Simulation summary

## Mg2SiO4 (Fd-3m), Ir substituting for Si, 1 in 4
GAM results
net spin moment of the cell: 0.999 μB
largest spin moment on one atom: 0.646 μB

## Ba2LaRuO6 (P-1, No. 2), Br at the Ru position (Br_Ru), 1 of 4 replaced
r2SCAN+rVV10 results
remark: not the ground state
net spin moment of the cell: 9 μB
largest spin moment on one atom: 1.817 μB

## SrAgVO4 (P21/m), Ti substituting for V, 1 in 4
BEEF-vdW results
net spin moment of the cell: 0.999 μB
largest spin moment on one atom: 0.234 μB

## In5GaAlP7 (R3m, No. 160), neutral antisite Al on the P sublattice (Al_P) (site 3 of 7), periodic cell with 42 atoms
DFT-PBEsol results
remark: doubtful
net spin moment of the cell: 0.239 μB
largest spin moment on one atom: 0.031 μB

## CsNa2H3 (Immm), Ca substituting for Na, 1 in 18
mBEEF results
net spin moment of the cell: 1 μB
largest spin moment on one atom: 0.107 μB

## 6H-ZnS, Ge at the S position (Ge_S) (site 1 of 3), 1 of 24 replaced
DFT-r2SCAN results
remark: doubtful: the moment doesn't fit the electron count, so bands are partly filled on this k-mesh
net spin moment of the cell: 0.875 μB
largest spin moment on one atom: 0.218 μB

## BS2 (P21/c), C substituting for B (site 2 of 2), 1 in 8
DFT (LDA) results
net spin moment of the cell: 1 μB
largest spin moment on one atom: 0.450 μB

## MgHgZn2Te4 (R3m), neutral Zn vacancy (site 2 of 2), 32-atom cell
MS0 results
remark: doubtful: the moment doesn't fit the electron count, so bands are partly filled on this k-mesh
net spin moment of the cell: 0.727 μB
largest spin moment on one atom: 0.113 μB

## In2Ga2BAs5 (Cm, No. 8), neutral interstitial In (In_i), periodic cell with 50 atoms
optPBE-vdW results
remark: doubtful: the moment doesn't fit the electron count, so bands are partly filled on this k-mesh
net spin moment of the cell: 0.825 μB
largest spin moment on one atom: 0.097 μB

## SrReO3 (C2/m), Nb substituting for Re, 1 in 6
DFT-r2SCAN results
net spin moment of the cell: 2 μB
largest spin moment on one atom: 0.646 μB

## ordered AlP0.8As0.2 (Cm, No. 8), neutral Al monovacancy (V_Al) (site 1 of 5), periodic cell with 50 atoms
DFT-r2SCAN results
remark: doubtful: the run may have ended in a false, metastable or unconverged electronic or spin state
net spin moment of the cell: 1 μB
largest spin moment on one atom: 0.383 μB

## RhCoNiAl3 (P3m1, No. 156), In at the Al position (In_Al) (next to 6 Al, 3 Co, 2 Ni and 3 Rh), 16.7% In doping
DFT-r2SCAN results
remark: doubtful
net spin moment of the cell: 2.983 μB

## ordered Cd0.5Zn0.5S0.625Te0.375 (P3m1, No. 156), Br at the S position (Br_S) (site 5 of 5), 1 of 15 replaced
DFT-HSE06 results
remark: doubtful
net spin moment of the cell: 0.000 μB
largest spin moment on one atom: 0.000 μB

## Cu2ZnSnS4 (I-4), Pd substituting for Zn, 1 in 4
TASK results
remark: doubtful: the moment doesn't fit the electron count, so bands are partly filled on this k-mesh
net spin moment of the cell: 0.590 μB
largest spin moment on one atom: 0.198 μB

## MgZnSiO4 (Pmc21, No. 26), neutral Mg monovacancy (V_Mg), periodic cell with 28 atoms
r2SCAN+D3(BJ) results
net spin moment of the cell: 2 μB
largest spin moment on one atom: 0.227 μB

## MnCr2S4 (P-1, No. 2), neutral S monovacancy (V_S) (4-fold site), periodic cell with 28 atoms
DFT (LDA) results
remark: doubtful
net spin moment of the cell: 0.108 μB
largest spin moment on one atom: 3.481 μB

## ordered Mg0.25Cd0.125Zn0.625O (P3m1, No. 156), neutral Cd monovacancy (V_Cd), periodic cell with 64 atoms
vdW-DF-cx results
remark: doubtful: the moment doesn't fit the electron count, so bands are partly filled on this k-mesh
net spin moment of the cell: 1.639 μB
largest spin moment on one atom: 0.578 μB

## Ga3P2As (P63mc, No. 186), neutral As monovacancy (V_As), periodic cell with 36 atoms
DFT-PBEsol results
remark: doubtful
net spin moment of the cell: 0.500 μB
largest spin moment on one atom: 0.052 μB

## YbMn2Ge2 (I4/mmm, No. 139), neutral Yb monovacancy (V_Yb), periodic cell with 25 atoms
DFT-PBEsol results
net spin moment of the cell: 20.34 μB
largest spin moment on one atom: 2.129 μB

## FrNbOBr4 (C2, No. 5), neutral Br monovacancy (V_Br) (site 1 of 2), periodic cell with 35 atoms
DFT-r2SCAN results
net spin moment of the cell: 1 μB

## BaNiO3 (P63mc, No. 186), Na at the Ni position (Na_Ni), 1 of 6 replaced
LDA+U results
net spin moment of the cell: 3.001 μB
largest spin moment on one atom: 0.228 μB

## Lu2AlNbO7 (Cm, No. 8), neutral Lu monovacancy (V_Lu), periodic cell with 33 atoms
r2SCAN+D3(BJ) results
net spin moment of the cell: 3 μB
largest spin moment on one atom: 0.712 μB

## AgNb3O8 (Cm, No. 8), P at the O position (P_O) (site 7 of 8), 1 of 24 replaced
DFT-PBEsol results
net spin moment of the cell: 1 μB
largest spin moment on one atom: 0.232 μB

## Mg2CuTeO6 (P1, No. 1), neutral Mg monovacancy (V_Mg) (5-fold site), periodic cell with 30 atoms
r2SCAN-L results
net spin moment of the cell: 3 μB
largest spin moment on one atom: 0.835 μB

## Al3As2Sb (Pm, No. 6), neutral Sb monovacancy (V_Sb) (site 1 of 2), periodic cell with 48 atoms
r2SCAN+D4 results
net spin moment of the cell: 1 μB
largest spin moment on one atom: 0.128 μB

## wolframite-type NiMoO4, Sb at the Ni position (Sb_Ni), 1 of 4 replaced
DFT-PBEsol results
net spin moment of the cell: 5 μB
largest spin moment on one atom: 1.366 μB

## HNiOF (R3m, No. 160), neutral O monovacancy (V_O), periodic cell with 28 atoms
MGGAC results
net spin moment of the cell: 14 μB
largest spin moment on one atom: 1.753 μB

## KInO2 (R-3m), Zn substituting for In, 1 in 7
DFT-r2SCAN results
net spin moment of the cell: 1 μB
largest spin moment on one atom: 0.139 μB

## MgV4O10 (P-1, No. 2), neutral O monovacancy (v_O) (site 3 of 5), periodic cell with 30 atoms
DFT-r2SCAN results
net spin moment of the cell: 6 μB
largest spin moment on one atom: 1.316 μB

## ordered Cd0.125Zn0.875O (P3m1, No. 156), neutral Zn monovacancy (V_Zn) (site 3 of 7), periodic cell with 48 atoms
DFT-r2SCAN results
remark: doubtful
net spin moment of the cell: 1.99 μB

## TlInTiF6 (Cm, No. 8), neutral F monovacancy (V_F) (site 1 of 4), periodic cell with 36 atoms
r2SCAN+rVV10 results
net spin moment of the cell: 1 μB
largest spin moment on one atom: 0.528 μB

## MoOCl4 (I4), F substituting for O, 1 in 4
DFT (LDA) results
net spin moment of the cell: 1 μB
largest spin moment on one atom: 0.430 μB